amorphous gallium zinc oxide with an atomic Ga:Zn ratio of 2:1, Zn atom (bonded to 4 O at 1.92 to 2.01 Å), non-defective cell, melt-quench realization 2 by r2SCAN with semicore states (remark: such values missed their lab check; a learned potential made the glass) → quadrupole coupling C_Q of ⁶⁷Zn 11.0 MHz
a single Ru adatom on W(110) with Si in a quarter of its top layer by r2SCAN+rVV10 (remark: the added element's arrangement is assumed) → energy change on exchange with a surface atom -0.606 eV
monoclinic HfO2 in P21/c, Sc on Hf's site, charge 0, spin 1/2, about C1 symmetry, nucleus: Sc with 7 O at 2.05 to 2.33 Å, part of the defect, 2.19 Å from the atom with the most spin by PBEsol on HSE06 geometries (remark: a lower, rearranged state exists) → net spin on the atom (in its Voronoi cell) -0.009 electrons
Al1 Ni1 in No. 221, step running parallel to [011] on Al-terminated (100) terraces, most stable PBEsol step-edge termination at mid-range chemical potentials (least coordinated atom: Al, CN 6), stoichiometric, without reconstruction, 1 layer high, derived from the (2 -1 1) vicinal face with 4.0 Å terraces, atom considered: Al with CN 6 at cutoff radius 2.98 Å by DFT-PBEsol → outward displacement from the bulk site (normal to the vicinal surface) -0.13 Å, mean change in its bond lengths from the bulk -1.8 %
gas-phase ion-pair formation e⁻ + Rh(MeCp)(C2H4) → Rh(C2H4)⁺ + MeCp⁻ + e⁻ by r2SCAN-D4//ωB97X-D3(BJ) (remark: not checked against measurements) → thermochemical threshold energy at 0 K 8.94 eV
otherwise H-covered Si(001)-2×1 with rebonded SB steps, reaction SiH3CH3(g) → SiH2CH3* + H* (dissociative adsorption) at two neighbouring rebonded atoms at a step's foot (bare Ge and bare Ge), 4.73 nm² cell by HSE06-D3(BJ)//r2SCAN+rVV10 (remark: not checked against measurements) → adsorption energy before reaction (negative if bound) -0.60 eV, reaction energy (from the separated reactants to the product) -2.19 eV
the gas-phase reaction ZnCl(OPh) → ZnCl + OPh by ωB97M(2)//PBE0-D3(BJ) (remark: not checked against measurements) → bond dissociation enthalpy at 298 K 291.3 kJ/mol
anatase TiO2 in I41/amd, vacancy of Ti, charge 0, spin 1, about C1 symmetry, nucleus: O with 3 Ti at 1.94 to 1.97 Å, 2.86 Å from the atom with the most spin by DD-PBE0 on HSE06 geometries (remark: the state is in doubt) → isotropic ¹⁷O hyperfine coupling a -1.52 MHz, axial ¹⁷O hyperfine coupling b (A∥ = a + 2b) -1.14 MHz, quadrupole coupling eQVzz/h of ¹⁷O -1.00 MHz, net spin on the atom (in its Voronoi cell) 0.011 electrons